Within B2GP-PLYP-D3(BJ)//ωB97X-D3(BJ), dissociative electron attachment to gas-phase Al2Cl6 yielding AlCl3⁻ + AlCl3 (remark: not checked against measurements) is found to have a thermochemical onset at 0 K of 0.07 eV. Within CCSD(T)//ωB97X-D3(BJ), the appearance of Cl⁺ from gaseous NCl2 under electron impact (co-products: NCl + 2 e⁻) (remark: not checked against measurements) is found to have a thermochemical onset at 0 K of 14.78 eV.